First-principles data

Zn substituting for In (site 2 of 5) in Sr2MgIn7 (P-4m2) (1 in 28) was studied in r²SCAN+SOC, where its energy of substitution equals 0.06 eV. A neutral Au vacancy in AuCu3 (P63/mmc) (24-atom cell) was studied in r²SCAN-L, where its DOS within ~0.4 eV of EF equals 0.325 states/eV per atom. Within GFN1-xTB (tight binding), cubic ordered In0.25Ga0.75As (Pm-3m) (remark: doubtful: the cell and its end members may not have kept one structure) is found to have an energy relative to the composition-weighted average of InAs and GaAs in their Fm-3m forms of -150.2 meV atom⁻¹. The (001) surface of Sc2Ti2Sn2N (I4/mmm) (7.4 Å film) was studied in DFT (LDA) (remark: doubtful: it includes the strain energy of another functional's geometry), where its surface energy equals 0.82 J m⁻². tetragonal LaTi2Rh2(100) surface (I4/mmm) (8.5 Å thick layer) was studied in r²SCAN+D3(BJ)-ATM+SOC, where its DOS within ~0.2 eV of EF equals 1.296 states/eV per atom. Mg2Cd2Zn4AsTe7 (Cm) (middle pair) was studied in MACE-MPA-0 (machine-learned potential), where its E(pair) − E(isolated defects) equals 0.351 eV. Within r²SCAN+SOC, tetragonal Y5PdTe4(110) surface (I4/m) (13.4 Å thick layer) is found to have a vacuum work function of 3.34 eV. Within HISS, the (100) surface of WRh3 (Pmmn) (8.6 Å film) is found to have a DOS within ~0.2 eV of EF of 0.688 states/eV per atom. Within DFT-HSE06, monoclinic Sr3CuPtO6 (C2/c) (remark: not the ground state; doubtful) is found to have a calculated width of the largest electronic gap close to EF of 3.021 eV. A neutral Pd vacancy (V_Pd) (next to 3 Hf, 3 In, 4 Pd and 1 Zr) in hexagonal HfZrPd4In2 (P-6m2) (32-atom host supercell, chemical potentials taken from the elemental phases) was studied in MACE-MPA-0 (machine-learned potential), where its ΔEf equals 1.28 eV. A neutral Ti-on-Y antisite in YTiGe (I4/mmm) (30-atom cell) was studied in r²SCAN+D3(BJ)-ATM, where its DOS within ~0.4 eV of EF equals 0.521 states/eV per atom, its spin polarization P close to the Fermi level equals 19.28 %, its cell spin magnetic moment equals 18.81 Bohr magnetons and its largest single-site spin moment (m_max) equals 1.227 Bohr magnetons. tetragonal RbAgC2(110) surface (P4/mmm) (9.5 Å thick layer) was studied in DFT-r2SCAN, where its EA equals 2.28 eV. A Ta-on-Zr substitution (Ta_Zr) (site 2 of 3) in trigonal Zr3TiSb2As2 (P3m1) (1 out of 12) was studied in DFT-HSE06, where its energy of substitution equals 1.96 eV. Within DFT-PBEsol, a neutral Nb-on-W antisite defect (Nb_W) in tetragonal ordered NbW0.5Mo0.5 (P4/mmm) (32 atoms per supercell) is found to have a DOS within ~0.4 eV of EF of 0.678 states/eV per atom. Na6OTe2 (P-3m1) was studied in r²SCAN+D4, where its average volume per atom equals 23.0 A^3/atom. A Nb-on-Hf substitution (Nb_Hf) in monoclinic K2PbHfSe4 (P2/m) (1 out of 4) was studied in DFT-r2SCAN, where its cell spin magnetic moment equals 1 Bohr magnetons and its largest single-site spin moment (m_max) equals 0.800 Bohr magnetons. A neutral O vacancy (V_O) (site 2 of 2) in orthorhombic barium zincate (Cmcm) (32-atom host supercell, chemical potentials taken from the elemental phases) was studied in DFT-HSE06 (remark: doubtful: it includes the strain energy of another functional's geometry), where its ΔEf equals 4.60 eV. Within DFT (LDA), monoclinic VCdI4 (C2/m) is found to have a total magnetic moment per atom of 0.50 μB per atom. Within r²SCAN+D4, an isolated sheet of monoclinic BiInSb2Se6 (Cm) (thickness 1 layer) is found to have a CBM effective mass of 0.17 m0. Within r²SCAN+D3(BJ), As substituting for Sb (site 6 of 8) in In2Ga3Al3Sb8 (P1) (1 in 16) (remark: doubtful: it includes the strain energy of another functional's geometry) is found to have an energy of substitution of -0.23 eV. Within HSE12s, a sheet of CdSnSCl2 (Cmcm) (1 layer) is found to have a VBM depth below vacuum of 6.72 eV. Within DFT-HSE06, the (11-20) surface of SrAg2Te2 (P-3m1) (6.9 Å film) is found to have a VBM depth below vacuum of 4.79 eV. Within DFT-HSE06, an Al-on-Zn substitution (Al_Zn) in orthorhombic Cd3ZnSSe3 (Amm2) (1 out of 4) (remark: doubtful: it includes the strain energy of another functional's geometry) is found to have an energy of substitution of 0.76 eV. Within DFT-PBEsol, monoclinic MgZn4SeS4 (Cm) is found to have an a of 6.692 angstrom, a lattice parameter b of 3.869 angstrom, a lattice constant c of 15.97 angstrom, a density of 3.999 g/cm³, a mean nearest-neighbour distance of 2.341 angstrom and an average distance d_avg from S to the 4 nearest atoms of 2.359 angstrom.